Simulation summary

According to AM05, Cs2SnPbI6 in P4/m (remark: doubtful: it includes the strain energy of another functional's geometry) has an energy of mixing from CsSnI3 and CsPbI3 in the P4/mbm structure of 0.817 meV/atom.